First-principles data

Compound; Case; Method; Remark; Smallest bonded Zr–O distance [Å]; Distance from Zr to its farthest bonded O neighbor [Å]; Interatomic distance of the Zr-N bond (substrate to adsorbate) [Å]
hydroxylated m-ZrO₂(001) slab with 7.5 bridge-bonded OH per nm² of surface; "surface Zr atom (bonded to 6 O, and to N of the adsorbate; 1.0 Å below the adsorbate-free surface's top heavy atom) beside the adsorbed product of the step O-H* + ZrCp(NMe2)3 → O-Zr(C5H5)(NMe2)2* + HNMe2, adsorption density 0.93 nm⁻²"; r2SCAN+rVV10; the product may have lower forms; 2.03; 2.46; 2.49